Relaxed structures from a DFT study of the ligand transfer F* + SiBr4 → Br* + SiFBr3, which hands Br to a top Al atom (originally bonded to 4 F and 2 O) on amorphous AlOF

They can include metastable forms and reference structures, such as a clean host or a free molecule. Learned potentials proposed many of the starting structures, and made any amorphous part.

A slab (Al36Br4F36O36Si), relaxed in r2SCAN+rVV10 with the first 50 atoms held:
113
Lattice="11.8 0 0 0 11.8 0 0 0 27.5" pbc="T T F"
F 10.697 7.894 6
F 9.956 0.698 6.312
F 0.081 10.541 6.388
F 7.578 2.884 6.626
F 10.168 3.12 6.922
Al 11.182 9.065 7.038
F 0.736 4.896 7.112
F 4.406 11.67 7.09
F 0.494 1.266 7.216
F 5.581 4.692 7.21
Al 8.903 1.732 7.39
Al 10.992 11.716 7.613
F 3.149 5.864 7.743
O 7.801 0.434 7.751
O 10.007 10.14 7.834
Al 11.315 3.894 7.93
F 7.989 8.231 7.868
F 2.638 10.022 7.952
Al 6.657 3.512 8.078
O 0.449 8.503 8.326
O 5.63 2.116 8.474
Al 1.987 4.706 8.517
Al 3.735 11.307 8.586
O 10.121 1.186 8.706
Al 4.669 5.369 8.722
Al 6.506 0.613 8.793
F 8.25 3.054 8.789
O 0.904 3.211 8.783
F 10.396 4.955 8.819
Al 1.187 1.349 8.881
O 0.516 11.398 8.9
O 2.969 1.115 9.017
O 3.532 3.892 8.958
O 5.281 7.063 9.12
Al 8.951 9.459 9.069
Al 6.886 7.761 9.151
Al 1.305 9.852 9.228
F 1.041 6.029 9.378
O 5.343 11.234 9.398
Al 4.187 2.355 9.492
O 6.14 4.533 9.494
Al 11.675 7.544 9.806
O 9.956 8.141 9.762
O 7.263 9.385 9.835
O 7.86 6.577 10.014
F 2.766 10.49 10.148
Al 9.255 0.782 10.188
F 3.42 5.972 10.242
F 9.342 10.8 10.253
O 7.462 0.971 10.381
F 0.801 1.444 10.613
O 0.748 8.886 10.709
Al 5.937 10.289 10.832
Al 7 5.258 10.897
Al 4.441 7.229 10.889
O 4.881 8.916 10.99
O 4.96 2.045 11.077
Al 9.278 7.05 11.058
O 11.006 6.386 11.157
Al 6.714 2.136 11.52
F 2.426 3.431 11.525
O 10.045 1.216 11.621
F 11.796 3.502 11.749
O 7.49 3.7 11.72
O 5.578 6.062 11.678
O 4.718 11.161 11.995
F 2.658 1.089 12.171
Al 1.136 2.149 12.165
Al 11.647 5.187 12.249
O 3.219 7.787 12.218
O 8.259 5.946 12.29
Al 3.75 9.608 12.274
O 9.184 8.207 12.428
Al 0.639 9.359 12.389
F 6.94 9.885 12.435
Al 4.537 1.048 12.608
O 2.108 10.25 12.835
Al 10.592 0.237 12.892
O 1.441 5.421 12.94
O 10.964 10.234 12.878
O 6.374 1.288 13.057
Al 2.846 4.149 13.121
O 0.449 0.834 13.21
F 10.297 4.731 13.231
Al 8.338 4.421 13.271
F 0.713 7.875 13.269
Al 9.255 9.741 13.329
F 4.101 2.887 13.36
Al 5.457 5.988 13.422
Al 2.4 6.862 13.481
O 8.986 11.524 13.644
F 1.639 2.989 13.745
O 3.789 5.533 13.684
Al 8.18 7.264 13.651
F 4.671 9.364 13.845
Al 1.913 11.714 13.845
F 6.545 4.72 13.937
O 6.373 7.424 13.859
F 8.624 2.923 13.997
F 3.607 0.45 14.152
Al 7.502 0.587 14.234
Al 6.429 9.231 14.165
O 8.203 8.922 14.52
F 8.647 5.906 14.665
F 6.507 10.944 14.676
F 2.536 7.475 15.023
F 1.405 11.276 15.355
F 7.652 1.224 15.745
Br 5.433 8.758 16.72
Br 8.446 7.061 17.697
Br 8.31 10.669 17.731
Si 7.223 8.824 18.084
Br 6.408 8.761 20.112

A slab (Al36Br4F36O36Si), relaxed in r2SCAN+rVV10 with the first 50 atoms held:
113
Lattice="11.8 0 0 0 11.8 0 0 0 27.5" pbc="T T F"
F 10.697 7.894 6
F 9.956 0.698 6.312
F 0.081 10.541 6.388
F 7.578 2.884 6.626
F 10.168 3.12 6.922
Al 11.182 9.065 7.038
F 0.736 4.896 7.112
F 4.406 11.67 7.09
F 0.494 1.266 7.216
F 5.581 4.692 7.21
Al 8.903 1.732 7.39
Al 10.992 11.716 7.613
F 3.149 5.864 7.743
O 7.801 0.434 7.751
O 10.007 10.14 7.834
Al 11.315 3.894 7.93
F 7.989 8.231 7.868
F 2.638 10.022 7.952
Al 6.657 3.512 8.078
O 0.449 8.503 8.326
O 5.63 2.116 8.474
Al 1.987 4.706 8.517
Al 3.735 11.307 8.586
O 10.121 1.186 8.706
Al 4.669 5.369 8.722
Al 6.506 0.613 8.793
F 8.25 3.054 8.789
O 0.904 3.211 8.783
F 10.396 4.955 8.819
Al 1.187 1.349 8.881
O 0.516 11.398 8.9
O 2.969 1.115 9.017
O 3.532 3.892 8.958
O 5.281 7.063 9.12
Al 8.951 9.459 9.069
Al 6.886 7.761 9.151
Al 1.305 9.852 9.228
F 1.041 6.029 9.378
O 5.343 11.234 9.398
Al 4.187 2.355 9.492
O 6.14 4.533 9.494
Al 11.675 7.544 9.806
O 9.956 8.141 9.762
O 7.263 9.385 9.835
O 7.86 6.577 10.014
F 2.766 10.49 10.148
Al 9.255 0.782 10.188
F 3.42 5.972 10.242
F 9.342 10.8 10.253
O 7.462 0.971 10.381
F 0.802 1.436 10.612
O 0.752 8.885 10.707
Al 5.931 10.29 10.818
Al 6.996 5.259 10.905
Al 4.445 7.222 10.9
O 4.896 8.907 11.013
O 4.964 2.035 11.078
O 11.003 6.377 11.149
Al 9.28 7.044 11.055
Al 6.716 2.13 11.529
F 2.43 3.42 11.513
O 10.045 1.219 11.62
F 11.795 3.488 11.739
O 7.487 3.697 11.726
O 5.581 6.065 11.699
O 4.722 11.151 12.005
F 2.664 1.082 12.163
Al 1.143 2.143 12.16
Al 11.637 5.171 12.237
O 3.218 7.79 12.227
O 8.265 5.946 12.292
Al 3.758 9.601 12.295
O 9.206 8.205 12.426
Al 0.654 9.357 12.386
F 6.966 9.922 12.393
Al 4.535 1.045 12.612
O 2.118 10.246 12.846
Al 10.598 0.244 12.891
O 1.431 5.408 12.919
O 10.986 10.241 12.873
O 6.378 1.271 13.066
Al 2.846 4.142 13.107
O 0.455 0.834 13.208
F 10.287 4.708 13.221
Al 8.335 4.419 13.277
F 0.703 7.866 13.25
Al 9.297 9.737 13.329
F 4.105 2.881 13.353
Al 5.452 6.004 13.457
Al 2.38 6.846 13.466
O 8.996 11.517 13.637
F 1.645 2.984 13.737
O 3.776 5.533 13.653
Al 8.201 7.263 13.654
O 6.392 7.452 13.841
F 6.551 4.733 13.937
F 4.7 9.356 13.873
Al 1.911 11.711 13.854
F 8.603 2.918 14.012
Al 6.472 9.255 14.037
F 3.603 0.45 14.155
Al 7.509 0.565 14.243
O 8.213 8.938 14.494
F 8.661 5.916 14.67
F 6.512 10.906 14.693
F 2.475 7.429 15.022
F 1.389 11.269 15.356
F 7.666 1.168 15.767
Br 4.79 6.395 16.708
Br 7.288 3.853 17.166
Br 8.083 7.338 17.721
Si 6.554 5.77 17.903
Br 5.927 5.603 19.995

A slab (Al36Br4F36O36Si), relaxed in r2SCAN+rVV10 with the first 50 atoms held:
113
Lattice="11.8 0 0 0 11.8 0 0 0 27.5" pbc="T T F"
F 10.697 7.894 6
F 9.956 0.698 6.312
F 0.081 10.541 6.388
F 7.578 2.884 6.626
F 10.168 3.12 6.922
Al 11.182 9.065 7.038
F 0.736 4.896 7.112
F 4.406 11.67 7.09
F 0.494 1.266 7.216
F 5.581 4.692 7.21
Al 8.903 1.732 7.39
Al 10.992 11.716 7.613
F 3.149 5.864 7.743
O 7.801 0.434 7.751
O 10.007 10.14 7.834
Al 11.315 3.894 7.93
F 7.989 8.231 7.868
F 2.638 10.022 7.952
Al 6.657 3.512 8.078
O 0.449 8.503 8.326
O 5.63 2.116 8.474
Al 1.987 4.706 8.517
Al 3.735 11.307 8.586
O 10.121 1.186 8.706
Al 4.669 5.369 8.722
Al 6.506 0.613 8.793
F 8.25 3.054 8.789
O 0.904 3.211 8.783
F 10.396 4.955 8.819
Al 1.187 1.349 8.881
O 0.516 11.398 8.9
O 2.969 1.115 9.017
O 3.532 3.892 8.958
O 5.281 7.063 9.12
Al 8.951 9.459 9.069
Al 6.886 7.761 9.151
Al 1.305 9.852 9.228
F 1.041 6.029 9.378
O 5.343 11.234 9.398
Al 4.187 2.355 9.492
O 6.14 4.533 9.494
Al 11.675 7.544 9.806
O 9.956 8.141 9.762
O 7.263 9.385 9.835
O 7.86 6.577 10.014
F 2.766 10.49 10.148
Al 9.255 0.782 10.188
F 3.42 5.972 10.242
F 9.342 10.8 10.253
O 7.462 0.971 10.381
F 0.803 1.447 10.614
O 0.752 8.886 10.706
Al 5.932 10.291 10.817
Al 7 5.257 10.9
Al 4.442 7.227 10.889
O 4.891 8.912 11.002
O 4.962 2.036 11.08
Al 9.28 7.046 11.061
O 11.006 6.381 11.158
Al 6.716 2.128 11.53
F 2.428 3.428 11.53
O 10.043 1.212 11.623
O 7.484 3.697 11.723
O 5.581 6.07 11.684
F 11.794 3.501 11.76
O 4.723 11.152 12.003
F 2.66 1.086 12.171
Al 1.137 2.15 12.168
O 3.227 7.786 12.222
Al 11.64 5.187 12.263
O 8.254 5.946 12.294
Al 3.757 9.602 12.289
O 9.206 8.196 12.442
Al 0.657 9.359 12.384
F 6.954 9.902 12.392
Al 4.536 1.044 12.614
O 2.121 10.249 12.839
Al 10.595 0.236 12.894
O 1.441 5.416 12.94
O 10.99 10.234 12.884
O 6.379 1.267 13.066
Al 2.845 4.145 13.129
O 0.451 0.834 13.209
F 10.284 4.727 13.237
F 0.721 7.869 13.245
Al 8.326 4.415 13.28
F 4.103 2.882 13.362
Al 5.452 5.994 13.428
Al 9.307 9.722 13.358
Al 2.399 6.855 13.479
O 8.996 11.504 13.645
O 3.786 5.532 13.684
Al 8.192 7.254 13.665
F 1.64 2.985 13.752
Al 1.912 11.712 13.85
F 6.524 4.711 13.93
O 6.372 7.434 13.875
F 4.696 9.357 13.866
F 8.606 2.905 13.989
Al 6.463 9.25 14.035
F 3.606 0.447 14.156
Al 7.51 0.563 14.247
O 8.196 8.925 14.503
F 8.599 5.869 14.666
F 6.51 10.902 14.693
F 2.527 7.489 15.01
F 1.389 11.261 15.348
F 7.676 1.176 15.763
Br 11.231 7.234 16.068
Br 9.877 4.024 17.013
Si 10.029 6.135 17.568
Br 8.03 7.038 17.726
Br 11.043 6.322 19.5

A slab (Al36BrF35O36), relaxed in r2SCAN+rVV10 with the first 50 atoms held:
108
Lattice="11.8 0 0 0 11.8 0 0 0 27.5" pbc="T T F"
F 10.697 7.894 6
F 9.956 0.698 6.312
F 0.081 10.541 6.388
F 7.578 2.884 6.626
F 10.168 3.12 6.922
Al 11.182 9.065 7.038
F 0.736 4.896 7.112
F 4.406 11.67 7.09
F 0.494 1.266 7.216
F 5.581 4.692 7.21
Al 8.903 1.732 7.39
Al 10.992 11.716 7.613
F 3.149 5.864 7.743
O 7.801 0.434 7.751
O 10.007 10.14 7.834
Al 11.315 3.894 7.93
F 7.989 8.231 7.868
F 2.638 10.022 7.952
Al 6.657 3.512 8.078
O 0.449 8.503 8.326
O 5.63 2.116 8.474
Al 1.987 4.706 8.517
Al 3.735 11.307 8.586
O 10.121 1.186 8.706
Al 4.669 5.369 8.722
Al 6.506 0.613 8.793
F 8.25 3.054 8.789
O 0.904 3.211 8.783
F 10.396 4.955 8.819
Al 1.187 1.349 8.881
O 0.516 11.398 8.9
O 2.969 1.115 9.017
O 3.532 3.892 8.958
O 5.281 7.063 9.12
Al 8.951 9.459 9.069
Al 6.886 7.761 9.151
Al 1.305 9.852 9.228
F 1.041 6.029 9.378
O 5.343 11.234 9.398
Al 4.187 2.355 9.492
O 6.14 4.533 9.494
Al 11.675 7.544 9.806
O 9.956 8.141 9.762
O 7.263 9.385 9.835
O 7.86 6.577 10.014
F 2.766 10.49 10.148
Al 9.255 0.782 10.188
F 3.42 5.972 10.242
F 9.342 10.8 10.253
O 7.462 0.971 10.381
F 0.821 1.426 10.611
O 0.749 8.886 10.707
Al 5.929 10.296 10.818
Al 6.985 5.27 10.891
Al 4.434 7.234 10.894
O 4.888 8.916 11.005
O 4.959 2.047 11.072
Al 9.276 7.063 11.075
O 10.997 6.385 11.166
Al 6.703 2.132 11.509
F 2.478 3.447 11.518
O 10.065 1.243 11.599
F 0.071 3.502 11.668
O 7.49 3.704 11.678
O 5.59 6.088 11.688
O 4.715 11.162 11.997
F 2.687 1.102 12.14
Al 1.182 2.151 12.147
Al 11.647 5.156 12.22
O 3.213 7.798 12.22
Al 3.746 9.616 12.283
O 8.274 5.955 12.382
O 9.174 8.249 12.414
Al 0.641 9.368 12.385
F 6.957 9.947 12.368
Al 4.535 1.053 12.613
O 2.108 10.258 12.84
Al 10.61 0.276 12.88
O 1.431 5.419 12.934
O 10.978 10.267 12.859
O 6.361 1.301 13.05
Al 2.865 4.161 13.12
F 10.247 4.531 13.071
O 0.47 0.854 13.202
Al 8.339 4.316 13.208
F 0.701 7.882 13.254
Al 9.277 9.795 13.311
F 4.115 2.896 13.368
Al 5.476 6.022 13.438
Al 2.383 6.866 13.478
O 9.003 11.576 13.624
F 1.654 2.998 13.727
O 3.8 5.554 13.67
Al 8.206 7.33 13.687
F 8.529 2.745 13.883
F 6.559 4.723 13.915
O 6.379 7.48 13.877
F 4.686 9.384 13.864
Al 1.897 11.707 13.868
Al 6.456 9.319 14.028
F 3.582 0.46 14.152
Al 7.537 0.674 14.237
O 8.185 9.023 14.476
F 6.504 10.982 14.645
F 2.5 7.467 15.019
Br 8.999 5.888 15.37
F 1.361 11.26 15.36
F 7.633 1.21 15.789
